Formula  Space group  System  Functional  Remark  Result
As$_{3}$GaIn$_{3}$P  Pmm2, no. 25  -  WC  -  formation energy per atom -0.21 eV per atom
GaN$_{2}$Sc  P4/mmm, no. 123  -1.6% uniaxial strain along [100]  DFT-PBEsol  -  volume per atom 10.4 Å3/atom
SnGe2  I4/mmm  -  rSCAN  doubtful: it includes the strain energy of another functional's geometry  formation energy per atom 0.44 eV per atom
Bi$_{2}$Hg  Fmmm, no. 69  -  DFT-PBEsol  -  ρ 11.64 g/cm³; average nearest-neighbor distance ⟨d$_{NN}$⟩ 3.050 Å; length of lattice vector a 5.738 Å; b 9.966 Å; lattice parameter c 12.35 Å; mean bond length between the Hg site and its 6 nearest neighbours 3.263 Å
AlAs$_{4}$Ga$_{2}$In  Cm, no. 8  -  DFT-PBE  -  volume per atom 25.1 Å3/atom
Al$_{4}$GeS$_{10}$Si  Pmn2$_{1}$, no. 31  -  DFT (LDA)  doubtful: it includes the strain energy of another functional's geometry  formation energy per atom -0.86 eV per atom
CoRuSi$_{4}$  P4/mmm, no. 123  -  DFT-r2SCAN  doubtful: it includes the strain energy of another functional's geometry  formation energy per atom -0.35 eV per atom
MgO$_{2}$Sn  P4mm, no. 99  at 3 GPa  HSE06@PBE  -  theoretical bandgap energy 1.79 eV
Al$_{2}$PSb  P3m1, no. 156  -1.5% uniaxial strain along [11-20]  DFT (LDA)  -  E$_{strained}$ − E$_{unstrained}$ 1.799 meV/atom; axial stress under uniaxial loading (tensile positive) -1.556 GPa
C$_{2}$Mo  P6$_{2}$22, no. 180  -  DFT-PBE  -  formation energy per atom 1.18 eV per atom
As$_{2}$In$_{3}$Sb  P1, no. 1  +1.5% biaxial strain in the (010) plane  DFT-r2SCAN  -  d$_{max}$ from In to its first coordination shell 2.849 Å; strain perpendicular to the (010) plane -0.961 %
Fe$_{4}$STe$_{3}$  P4mm, no. 99  -  PW91  -  magnetic moment per atom 0.56 μB/atom
Ni$_{9}$PdPt$_{2}$  P4/mmm, no. 123  -  DFT-PBE  -  magnetic moment per atom 0.61 μB/atom
Te  C2/m  -  MS2  -  average band velocity magnitude at E$_{F}$ 5.783 10⁵ m/s
Co$_{3}$Cu  P$\bar{3}$m1, no. 164  -1.5% biaxial strain in the (11-20) plane  DFT-PBEsol  -  magnetic moment per atom 1.15 μB/atom
Ge$_{2}$HfO$_{8}$Si  P3m1, no. 156  -  DFT-HSE06  -  theoretical direct band gap 5.119 eV